Simulation summary

rev-vdW-DF2 predicts that the reaction H2* → 2 H* on Ru(0001) precovered with 2.0 tmm per nm² (1.02 nm² cell, tmm: trimethylenemethane) (remark: this method missed its lab check on clean surfaces' barriers) has an activation barrier from the adsorbed reactant of 0.01 eV, a reverse activation barrier from the separately adsorbed products of 0.83 eV, an energy of the transition state relative to the gas-phase reactant of -0.42 eV and an energy of the transition state less that on the clean surface, both relative to the gas of 0.07 eV.
LAK gives L21 AlVNi₂ (relaxed using the r2SCAN functional) (remark: the lattice has imaginary phonons at 295 K in one or more functionals) a mean Fermi velocity of 2.95 ×10⁵ m/s.
rev-vdW-DF2 predicts that a CH₃O adlayer on the Al-terminated γ-TiAl(110) surface (A = 1.37 nm²) (remark: not checked against measurements) has a mean formation energy per adsorbate (0.7 per nm², against CH4(g), H2O(g) and H2(g)) of -0.22 eV, a mean formation energy per adsorbate (2.9 per nm², against CH4(g), H2O(g) and H2(g)) of -0.32 eV, a mean formation energy per adsorbate (4.4 per nm², against CH4(g), H2O(g) and H2(g)) of -0.30 eV and a mean formation energy per adsorbate (8.8 per nm², against CH4(g), H2O(g) and H2(g)) of -0.14 eV.
transition-state theory on rev-vdW-DF2//r2SCAN+rVV10 (no better than guessing on published processes) gives the initial uptake of bis(ethylbenzene)molybdenum after the inhibitor trimethoxy(propyl)silane (100 Pa; a layer with a one-molecule gap in each cell wherever it stays) on clean W(110) vs. a-Si₃N₄ bearing 4.3 NH₂/nm² and 4.3 NH/nm² (under 10 Pa of precursor) (remark: this method missed its lab check on sticking probabilities; first steps on ideal surfaces, not a film's selectivity; one patch of a glass that a learned potential made; the slab has a lower form; this approach missed its lab check on selectivity) a log10 of the uptake rate on W(110) over that on Si3N4 (150 °C) of 19.3.
CCSD(T)//ωB97X-D3(BJ) predicts that the gas-phase dissociative electron attachment e⁻ + HNEtMe → C2H5 + NHMe⁻ (parent molecule: ethylmethylamine) (remark: not checked against measurements) has a thermochemical threshold energy at 0 K of 3.02 eV.
HISS gives the vacancy–H complex (Vac_Ga–Hᵢ) in gallium(III) nitride (GaN) (spin state with total moment 1 μB for defect charge +1 and 2 μB for defect charge 0) (remark: the spin is unsure; may be a broken-symmetry spin state; such values missed their lab check) an emission width at 0 K (electron capture at charge +1) of 0.40 eV.
HISS predicts that a •N≡Ga3 center near the SiO₂ interface with polar Al₀.₂₅Ga₀.₇₅N surfaces (1.0 Å into the Al0.25Ga0.75N from interface 2, the N face, (000-1), of Al0.25Ga0.75N against SiO2, total charge +1, reaction: N-H + H on an anion → bare N + H2) (remark: one path at one site in one model; not checked against measurements) has an energy of the initial state relative to the neutral dangling bond alone, H2 in the gas and a hole at the valence edge of Al0.25Ga0.75N of -5.50 eV.
ωB97M-V//ωB97X-D3(BJ) predicts that gas-phase bond cleavage in ZrHCl⁻ yielding ZrCl + H⁻ (remark: not checked against measurements; a ground state's spin is unsure) has a dissociation energy at 0 K of 3.49 eV.
DFT (r2SCAN) predicts that (Si, Ti) co-doped monoclinic ZrO₂ (P21/c) with 6.25% Si and 6.25% Ti on the cation sites (0 GPa, Zr₂₈Si₂Ti₂O₆₄ quasirandom supercell, single configuration) (remark: not checked against measurements; the monoclinic phase is strongly distorted) has a shortest edge of the pseudocubic cell of 5.114 Å, a middle edge of the pseudocubic cell of 5.123 Å and a longest edge of the pseudocubic cell of 5.355 Å.
LAK on r2SCAN geometries predicts that a Ga atom (neighbours O at 1.81, 1.84 and 1.91 Å; nearest metal Ga at 3.04 Å; 1.77 Å from the defect) with the most spin in its sphere at an O vacancy (charge +1; the missing O was bonded to 1 In and 2 Ga; nearest metals Ga at 1.8 Å, Ga at 2.0 Å, In at 2.3 Å, Ga at 3.4 Å and Zn at 3.6 Å) in amorphous In-Ga-Zn oxide (In:Ga:Zn = 2:3:1) (remark: a learned potential made the glass; this form is never the stable one in HSE06) has a net s spin on the atom (in its PAW sphere) of 0.101 electrons, a net p spin on the atom (in its PAW sphere) of 0.097 electrons and a net d spin on the atom (in its PAW sphere) of 0.005 electrons.
TASK on r2SCAN+rVV10 geometries gives 2H-WS2 (P63/mmc) with N on 2.08% of the S sites (7.7×10²⁰ cm⁻³) (bulk layered crystal, periodic array of neutral dopants, at the undoped r2SCAN+rVV10 lattice, no spin-orbit coupling) (remark: not checked against measurements; one dopant per cell can't show mixed charge states) a number of free holes per dopant of 1.
hybrid DFT (HSE06) gives an interstitial Ti atom (Tiᵢ) in 4H-silicon carbide (spin state with total moment 0 μB for defect charge +4 and 1 μB for defect charge +3) (remark: an unsure charge correction; such energies were too low in their lab check) a vertical emission energy if radiative (electron capture at charge +4) of 2.49 eV and a vertical photoionization energy (hole release from charge +4) of 0.65 eV.
r2SCAN+rVV10 gives a free-standing (110) film of 5 cation layers cut from rutile (P42/mnm) SnO2 (bare) (remark: not checked against measurements) a mean bond length of O bound to 2 cations (at the surface) of 1.98 Å, a mean Bader charge of O bound to 2 cations (at the surface) of -1.21 e, a mean bond length of O bound to 3 cations (at the surface) of 2.07 Å and a mean Bader charge of O bound to 3 cations (at the surface) of -1.26 e.
CCSD(T)//PBE0-D3(BJ) predicts that the gas-phase reaction CoCl2(tmeda) + H2 → CoHCl(tmeda) + HCl (tmeda: tetramethylethylenediamine) (remark: not checked against measurements) has a reaction enthalpy at 298 K of 166.7 kJ/mol.
r2SCAN+rVV10 predicts that SiMe3(NEt2) adsorbed on bare Co(0001) (coverage 0.68 × 10¹⁴ cm⁻², molecular state) (remark: at best metastable, as a reacted form is lower in r2SCAN+rVV10) has a deformation energy of the surface of 0.16 eV, a deformation energy of the adsorbate of 0.31 eV, an interaction energy of the deformed adsorbate and surface of -1.48 eV and a nonlocal dispersion term of the adsorption energy of -0.80 eV.
r2SCAN+rVV10 predicts that Pca21-phase HfO₂ with Si on 6.25% of cation sites, the Si dopants taking adjacent cation planes normal to the polar phase's c axis in succession (tetragonal-phase-mediated homogeneous ferroelectric switching, Hf₃₀Si₂O₆₄ supercell, zero external stress) (remark: the tetragonal structure is distorted) has a volume per cation site (at the transition state) of 33.11 Å³ and a computed band gap (at the transition state) of 4.98 eV.
scalar-relativistic ωB97M-V predicts that a free pair of neutral chromium and antimony atoms (lowest-lying state found, measured from the free-atom dissociation limit) (remark: not checked against measurements) has an interaction energy (0.3 Å apart) of 7860.8 eV, an interaction energy (0.35 Å apart) of 5302.8 eV, an interaction energy (0.4 Å apart) of 3717.3 eV, an interaction energy (0.45 Å apart) of 2694.9 eV, an interaction energy (0.5 Å apart) of 1983.9 eV and an interaction energy (0.6 Å apart) of 1074.6 eV.
ωB97M-V//ωB97X-D3(BJ) predicts that the gas-phase dissociative electron attachment e⁻ + InMe2(NHMe) → InMe(NHMe)⁻ + CH3 (remark: not checked against measurements) has a thermochemical threshold energy at 0 K of 1.23 eV.
rev-vdW-DF2 gives an ordered monolayer of the phosphonic acid C10H6F17O3P (R-PO(OH)2 → RPO3H* + ½ H2, R = 1H,1H,2H,2H-perfluorodecyl) on pristine (110) facet of Ta (grafting density 3.72 molecules/nm², 2 per simulation cell) (remark: not checked against measurements) a reaction energy per molecule (from the uncoated surface and the gas, negative if favourable) of -3.50 eV, a reaction energy per area (from the uncoated surface and the gas, negative if favourable) of -13.0 eV/nm² and a work function of the uncoated surface of 5.06 eV.
transition-state theory on HSE06-D3(BJ)//r2SCAN+rVV10 gives isopropanol adsorbed on OH-terminated amorphous SiO₂ (4.1 OH nm⁻²) (supercell area of 1.45 nm²) (remark: not checked against measurements; one patch of a glass that a learned potential made; the slab has a lower form) a Arrhenius activation energy of molecular desorption (250 °C) of 1.01 eV, a log10 of the rate constant of molecular desorption in s⁻¹ (150 °C) of 5.2, a log10 of the rate constant of molecular desorption in s⁻¹ (250 °C) of 7.5, a log10 of the rate constant of molecular desorption in s⁻¹ (350 °C) of 9.1 and a log10 of the rate constant of molecular desorption in s⁻¹ (450 °C) of 10.2.
PBEsol on rescaled r2SCAN geometries predicts that a suspended (110)-oriented film, 0.67 nm in thickness, of cubic metallic rhodium (Rh) [Fm3̄m] (5 atomic planes, ordered array of 9.8 O adatoms per nm² on the upper surface) (remark: not checked against measurements) has an adsorption energy per O atom (against ½ O2, negative if bound, without zero-point energy) of -1.73 eV.
HSE06 ΔSCF gives a C atom (bonded to 4 Si at 1.86 to 1.88 Å; 3.1 Å from the defect's centre; 5.3 Å into the 4H-SiC from the interface) at a C vacancy (charge 0; 3.8 Å into the 4H-SiC from the interface) in a stack of SiO₂/4H-SiC(112̄0) stack (remark: atoms' shifts narrowly missed their lab check; one small model of the interface) a core-level C 1s binding-energy shift (relative to the same atom without the defect) of -0.18 eV.
DFT (r2SCAN) predicts that an O atom (neighbours Ga at 1.79 Å (which has 3 O), Zn at 1.94 Å (4 O), Zn at 1.96 Å (4 O); 3.23 Å from the defect) at an O vacancy (charge +1; the missing O was bonded to 1 Ga and 2 Zn; nearest metals Zn at 1.7 Å, Ga at 1.9 Å, Zn at 2.5 Å, Zn at 3.4 Å and Zn at 3.4 Å) in amorphous Ga-Zn oxide (Ga:Zn = 1:2) (remark: not checked against measurements; a learned potential made the glass; this form is never the stable one in HSE06) has an isotropic ¹⁷O hyperfine coupling of -21.1 MHz, a principal ¹⁷O hyperfine value (smallest in size) of -9.3 MHz, a principal ¹⁷O hyperfine value (middle in size) of -9.4 MHz and a principal ¹⁷O hyperfine value (largest in size) of -44.4 MHz.
HISS predicts that a substitutional Cu impurity (CuC) in cubic diamond (carbon) (spin state with total moment 2 μB for defect charge +1 and 3 μB for defect charge 0) (remark: the spin is unsure; this method missed its lab check) has a transition level above valence band (+1/0) of 0.98 eV and a transition level below conduction band (+1/0) of 5.03 eV.